First-principles data

compound	symmetry	functional	remark	top optical phonon [cm⁻¹]
monoclinic Ba2ZnO3	C2/c	DFT (r2SCAN)	without LO-TO splitting	607
rhombohedral In6MoO12	R-3	DFT (r2SCAN)	without LO-TO splitting	783